Computed values

Q: What does DFT-r2SCAN give for orthorhombic SrPtZn2Ge (space group #44)?
A: The absorption of a small sphere in water (400 to 700 nm) is 25 μm²/μm³ and the absorption of a small sphere in water (700 to 1350 nm) is 6.5 μm²/μm³.

Task: estimate the DFT-r2SCAN result for orthorhombic CsPdH2 (space group #63).
Answer: absorption of a small sphere in water (400 to 700 nm) 9.5 μm²/μm³ and absorption of a small sphere in water (700 to 1350 nm) 16 μm²/μm³

Q: What does DFT-r2SCAN give for orthorhombic ScZn2Ga3 (space group #65)?
A: The absorption of a small sphere in water (400 to 700 nm) is 8.3 μm²/μm³ and the absorption of a small sphere in water (700 to 1350 nm) is 3.5 μm²/μm³.

Q: What does DFT-r2SCAN give for trigonal LaMgPt2Zn2 (space group #164)?
A: The absorption of a small sphere in water (400 to 700 nm) is 20 μm²/μm³ and the absorption of a small sphere in water (700 to 1350 nm) is 4.9 μm²/μm³.

Q: What does DFT-r2SCAN give for monoclinic Ca2Pt2Ga3Ge (space group #8)?
A: The absorption of a small sphere in water (400 to 700 nm) is 19 μm²/μm³ and the absorption of a small sphere in water (700 to 1350 nm) is 6.1 μm²/μm³.

Q: What does DFT-r2SCAN give for monoclinic CuAgZn (space group #12)?
A: The absorption of a small sphere in water (400 to 700 nm) is 27 μm²/μm³ and the absorption of a small sphere in water (700 to 1350 nm) is 0.58 μm²/μm³.

Q: What does DFT-r2SCAN give for Ca2PdP3 (space group Fmmm)?
A: The absorption of a small sphere in water (400 to 700 nm) is 10 μm²/μm³ and the absorption of a small sphere in water (700 to 1350 nm) is 6.5 μm²/μm³.

Q: What does DFT-r2SCAN give for Sc6PtAs2S3 (space group C2/m)?
A: The absorption of a small sphere in water (400 to 700 nm) is 17 μm²/μm³ and the absorption of a small sphere in water (700 to 1350 nm) is 12 μm²/μm³.

Q: What does DFT-r2SCAN give for orthorhombic Lu3Cu3Ga8 (space group #71)?
A: The absorption of a small sphere in water (400 to 700 nm) is 10 μm²/μm³ and the absorption of a small sphere in water (700 to 1350 nm) is 3.6 μm²/μm³.

Q: What does DFT-r2SCAN give for Y4Rh2Pd (space group R-3m)?
A: The absorption of a small sphere in water (400 to 700 nm) is 22 μm²/μm³ and the absorption of a small sphere in water (700 to 1350 nm) is 6.5 μm²/μm³.

Task: estimate the DFT-r2SCAN result for monoclinic La4NiGa (space group #15).
Answer: absorption of a small sphere in water (400 to 700 nm) 18 μm²/μm³ and absorption of a small sphere in water (700 to 1350 nm) 4.1 μm²/μm³

Q: What does DFT-r2SCAN give for hexagonal La5Sn3Br (space group #193)?
A: The absorption of a small sphere in water (400 to 700 nm) is 17 μm²/μm³ and the absorption of a small sphere in water (700 to 1350 nm) is 5.8 μm²/μm³.

Task: estimate the DFT-r2SCAN result for orthorhombic Sr2PdPtGa4 (space group #38).
Answer: absorption of a small sphere in water (400 to 700 nm) 26 μm²/μm³ and absorption of a small sphere in water (700 to 1350 nm) 5.5 μm²/μm³

Q: What does DFT-r2SCAN give for tetragonal ScPd5Al (space group #123)?
A: The absorption of a small sphere in water (400 to 700 nm) is 10 μm²/μm³ and the absorption of a small sphere in water (700 to 1350 nm) is 6.0 μm²/μm³.

Task: estimate the DFT-r2SCAN result for tetragonal Mg5Pt4In (space group #123).
Answer: absorption of a small sphere in water (400 to 700 nm) 16 μm²/μm³ and absorption of a small sphere in water (700 to 1350 nm) 3.2 μm²/μm³

Q: What does DFT-r2SCAN give for Sc6AsN2S3 (space group C2/m)?
A: The absorption of a small sphere in water (400 to 700 nm) is 15 μm²/μm³ and the absorption of a small sphere in water (700 to 1350 nm) is 15 μm²/μm³.